First-principles data

Compound  Space group  System  Theory  Remark  Result
reaction AlCl* → Al* + Cl* on Al/Ni-terminated NiAl(110) precovered with 10.7 O per nm²  -  slab area 0.94 × 10⁻¹⁴ cm² per cell  r2SCAN+rVV10//rev-vdW-DF2  the same calculation in rev-vdW-DF2 missed its lab check on clean surfaces' barriers; the surface itself rearranges; only an estimate, as no saddle converged  activation energy (Ea) relative to the adsorbed reactant state 1.49 eV; reverse barrier referenced to the products adsorbed separately 0.22 eV
α-cristobalite SiO2(101) with 4.9 single silanols per nm²  -  etch step (*O)3TiF + HF(g) + H2O(g) → (*O)2TiF2···*OH + H2O(g) (HF adding across the Ti-O back bond, with H2O as the proton's relay; Ti in place of the reacting Si atom), 1.63 nm² cell  HSE06-D3(BJ)//r2SCAN+rVV10  -  calculated initial thin-slab band gap including surface states 6.39 eV; highest occupied orbital energy of the initial slab on the absolute vacuum scale -9.16 eV; E_LUMO (slab, before reaction, vs. vacuum) -2.77 eV; calculated Eg of the thin slab at the TS, surface states included 5.99 eV; calculated Eg (thin slab with surface states, after the step, any gaseous product desorbed) 5.82 eV; highest occupied energy level of the slab relative to vacuum after the reaction step and removal of any gaseous product -9.28 eV
rhodium cluster containing 4 atoms, supported on ruthenium(0001)  -  minimum-energy configuration found, non-reacted with the surface  RPBE  the same calculation in r2SCAN+rVV10 missed its lab check; a larger cell may hold a lower, longer shape  binding energy per atom relative to isolated adatoms (positive = bound) 0.26 eV; dissociation energy for loss of one atom as an isolated adatom 0.40 eV; E_f/atom, referenced to the bulk metal 0.35 eV; cluster binding energy per atom with respect to atoms in vacuum (> 0 if bound) 4.63 eV; fragmentation energy, N → 2 + 2 atoms, both fragments adsorbed 0.60 eV
single gas-phase pair of neutral He and Ni atoms  -  lowest-energy electronic solution found, interaction potential in units of the bare nucleus–nucleus Coulomb energy  scalar-relativistic r2SCAN  not checked against measurements  screening function at an interatomic distance of 0.25 Å 0.237; screening function at an interatomic distance of 0.3 Å 0.183; screening function at an interatomic distance of 0.35 Å 0.142; screening function at an interatomic distance of 0.4 Å 0.112; screening function at an interatomic distance of 0.45 Å 0.0898; screening function at an interatomic distance of 0.5 Å 0.0729
substrate-free HfO₂ film 4 cation layers thick, cut parallel to the (100) plane of the antipolar Pbca crystal  -  indexed with a = 10.0 Å, b = 5.2 Å, c = 5.0 Å, no adsorbates  PBEsol on r2SCAN+rVV10 geometries  not checked against measurements; it may have no barrier to the lower form; only metastable  surface energy σ (mean of both faces) 1.9 J m⁻²; energy above the bulk monoclinic (P21/c) polymorph 839.6 meV per cation; magnitude of the vacuum-level step across the film 0.00 eV
HF-induced splitting of Si(OH)₃-OSiH₃ (SiO₂ model cluster) at its Si–O bond with H₃O⁺ as co-reactant under aqueous conditions  -  with 3 extra water molecules treated explicitly, 1 mol L⁻¹ preassembled etchant, via an associative pathway  PBE0-D3(BJ)/SMD//B3LYP-D4  this method missed its lab check  relative free energy of the product complex (PC) at 25 °C, with the sum of the isolated reactants set to zero 11.7 kJ/mol
orthorhombic iridium monosilicide (IrSi)  Pnma  V_Si–N complex, N next to 4 Ir, host Ir displaced off the lattice sites, including the vacancy's formation, N taken from NH3 with release of H2, removed Si referred to the pure element  DFT-r2SCAN  not checked against measurements  E_sol (no ZPE) 5.26 eV; solution energy E_sol including zero-point energy 4.84 eV
gaseous TaClBr3  -  name: tribromochlorotantalum  ωB97M-V//ωB97X-D3(BJ)  -  Ta(5d) character of the hole left by vertical ionisation 65 %; Br(4p) character of the hole left by vertical ionisation 22 %; Cl(3p) character of the hole left by vertical ionisation 6 %; contribution from outside the free atoms' occupied shells to the orbital emptied by vertical ionisation 5 %; r.m.s. radius of the orbital that loses an electron on vertical ionisation 1.8 Å
a-InGaZnO₄ model prepared by cooling at 270 K/ps  -  O atom (bonded to 2 In and 2 Ga; 3.61 Å from the defect) at an O vacancy holding one H (charge +1; as H on metal; the missing O was bonded to 1 In and 2 Zn; nearest metals Zn at 1.8 Å, In at 2.2 Å, Zn at 2.3 Å, In at 2.8 Å and Ga at 3.1 Å)  LAK on r2SCAN geometries  such values missed their lab check; a learned potential made the glass; includes a lasting rearrangement of the glass  C_Q (e²qQ/h) of ¹⁷O 1.65 MHz
RhCl on CO-precovered Rh(211) (5.6 CO/nm²)  -  slab area 1.07 × 10⁻¹⁴ cm² per cell  optB88-vdW//rev-vdW-DF2  the same calculation in rev-vdW-DF2 missed its lab check on clean surfaces  formation energy with Rh(s), HCl(g) and H₂(g) as reference states -0.80 eV; shift in adsorption energy vs. the clean surface (positive if weaker) 0.39 eV
carbon ad-atom on a free-standing InSe sheet one layer thick  -  -  rev-vdW-DF2  the same atoms are lower as another defect; not checked against measurements  formation energy when neutral (from graphite) 5.17 eV
Si(110), with one H on each top Si atom  -  reaction PH3 → PH2* + H* (opening one of the surface's Si-Si bonds), 1.25 nm² cell, gas at 10 Pa  transition-state theory on rev-vdW-DF2//r2SCAN+rVV10  this method missed its lab check on sticking probabilities  Arrhenius activation energy at 250 °C, relative to the adsorbed state 1.77 eV; log10 of the rate constant from the adsorbed state in s⁻¹ at 250 °C -6.1; log10 of the reverse rate constant in s⁻¹ at 250 °C -0.6; log10 of the forward rate per site in s⁻¹ at 250 °C, ignoring the reverse reaction -14.5
4H-silicon carbide  P6₃mc  zinc dopant on a silicon site (Zn_Si), most favourable atomic arrangement for each defect charge  DD-r2SCAN  the spin is unsure; not checked against measurements  (−1/0) acceptor level above the valence band 0.96 eV; pressure coefficient of the (0/-1) charge transition level with respect to the valence band edge 3 meV/GPa; pressure coefficient of the (0/-1) transition level relative to the conduction band, as depth below the CBM 0 meV/GPa
N occupying the oxygen site in amorphous 1:3:2 In-Ga-Zn oxide  -  n-type limit (EF at the CBM), ½N₂ and ½O₂ reservoirs, O site with pre-defect bonds Ga–O 1.86, 1.87, 2.19 Å and In–O 2.30 Å  DFT-r2SCAN  a learned potential made the glass; not checked against measurements, and a related check on crystals missed; a single hole may be bound too weakly; one site in one model  defect formation energy E^f[X^q] for q = 0 4.84 eV
gas-phase dissociative electron attachment e⁻ + CuCp(N2) → Cu(N2) + Cp⁻  -  -  ωB97M-V//ωB97X-D3(BJ)  not checked against measurements; a ligand is only loosely held, with no true bond  0 K thermochemical threshold energy 1.53 eV
anatase TiO2 with 2 P for Ti and 2 N for O in 8 formula units  -  lowest arrangement found, stress-free, space group P21, the ideal anatase cell's axes a ≤ b, single domain at 0 K and fixed strain  DFT-PBEsol  the same calculation in r2SCAN+rVV10 missed its lab check  differential permittivity along b averaged over fields from −1 to +1 MV/cm 28.2; change in b-axis polarization from 0 to 1 MV/cm, for the stiffer sign of the field 2.38 μC/cm²; volumetric capacitive energy density at 1 MV cm⁻¹ along b, for the field sign giving the smaller induced polarization 1.18 J/cm³; electric-field-induced polarisation under 1 MV/cm in the more polarisable sense of the b axis 2.43 μC/cm²; stored energy density U under an electric field of 1 MV/cm in the more polarizable sense along b 1.22 J/cm³